Simulation summary

* MgY4Zn2Al (space group R-3m): HSEsol N(E) within ~0.2 eV of EF 0.709 states/eV per atom
* (110)-oriented V2Pt3 surface (space group I4/mmm), 5.7 Å slab: HSEsol N(E) within ~0.2 eV of EF 0.869 states/eV per atom